| Compound | Symmetry | Case | Method | Computed E_g [eV] | measured |
|---|---|---|---|---|---|
| ScHfO3F | P21/c | - | HSE | 5.5 | - |
| bismuth selenide (Bi2Se3) | Pmma, orthorhombic | spin-restricted | r2SCAN+rVV10 | 0.0 | Bi2Se3 (tetradymite, R-3m): band gap = 0.27 eV (298 K) |
| MgCd2Te3 | Cc, monoclinic | - | HSE06 with spin-orbit coupling | 1.9 | - |
| LiMgCuAl | F-43m | - | r²SCAN | 0.0 | - |
| Rb6K2Na3InAl4F24 | R3m, rhombohedral | - | HSE | 6.3 | - |
| CdAlSbTe | R3m | - | HSE06+D3 | 0.0 | - |
| CdZnSb2 | P212121, orthorhombic | - | r2SCAN+rVV10 | 0.2 | - |
| tungsten trioxide (WO3) | P31m, trigonal | - | HSE | 3.9 | WO3 (P21/c): band gap = 2.8 eV (approximate) |
| monoclinic gallium oxide | - | - | HSE | 4.2 | band gap = 4.85 eV (300 K) |
| Cs2Rb6K6Si4Te3F24 | R-3m, rhombohedral | - | r²SCAN | 2.6 | - |
| 2H-barium manganite | P63/mmc, hexagonal | - | r2SCAN+rVV10 | 2.7 | - |
| Cs2CaSiO4 | Pca21, orthorhombic | - | HSE | 5.4 | - |
| Pb3Bi2S6 | R-3m, rhombohedral | - | HSE | 1.1 | - |
| Li2Sr3B26 | Cmmm, orthorhombic | - | r2SCANh | 0.9 | - |
| GaGe2P | R3m, rhombohedral | - | HSE | 1.2 | - |
| LaZnAsO | Cmcm, orthorhombic | - | HSE | 0.0 | LaZnAsO (P4/nmm): optical gap = 1.5 eV (direct allowed; weak absorption tail below 3 eV, assigned with bulk data and calculations, optical absorption) |